DFT results

| Formula | Case | Functional | Remark | Result |
|---|---|---|---|---|
| amorphous InGaZnO₄ with a low mass density of 5.53 g cm⁻³ | O atom (bonded to 1 Ga and 2 Zn at 1.77 to 1.99 Å), pristine, quenched model 3 | r²SCAN with semicore states | such values missed their lab check; a learned potential made the glass; the sign means little, as η is near 1 | oxygen-17 quadrupolar coupling C_Q -4.85 MHz |
| hydroxylated low-quartz SiO₂(0001) with 9.7 geminal Si-OH per nm² | etch step (*O)SiF3 + HF(g) → *OH + SiF4(g) (HF breaking the last Si-O back bond; once the site has reacted with 1 HF), surface unit cell of 1.44 nm² | transition-state theory on ωB97M-V//r²SCAN+rVV10 with a CCSD(T) cluster correction | r2SCAN+rVV10 missed its lab check on barriers; a higher saddle may lie on the way | base-10 logarithm of the forward rate per unoccupied site in s⁻¹, from the gas at 1 Torr, 25 °C -18.5; base-10 logarithm of the forward rate per unoccupied site in s⁻¹, from the gas at 1 Torr, 250 °C -10.0; base-10 logarithm of the forward rate per unoccupied site in s⁻¹, from the gas at 1 Torr, 600 °C -5.3; base-10 logarithm of the forward rate constant in s⁻¹ at 25 °C, with the adsorbed state as the initial state -15.0; base-10 logarithm of the forward rate constant in s⁻¹ at 250 °C, with the adsorbed state as the initial state -3.6; base-10 logarithm of the forward rate constant in s⁻¹ at 600 °C, with the adsorbed state as the initial state 2.5 |